low-density amorphous InGaZnO4 (5.24 g/cm³), O atom (bonded to 2 Ga and 1 Zn; 2.47 Å from the defect) at interstitial H (charge +1; as a hydroxyl; nearest metals Ga at 2.3 Å, Zn at 2.6 Å, In at 2.6 Å, Zn at 3.1 Å and Zn at 3.4 Å) | r²SCAN (remark: not checked against measurements; a learned potential made the glass; without the cell's charged background, about 0.2 eV higher per unit of positive charge; with the core hole its sign may differ) | O 1s binding energy shift in the initial-state approximation, relative to the O mean in the pristine film: 0.19 eV | defect-induced initial-state shift in the O 1s binding energy of the same atom: 0.15 eV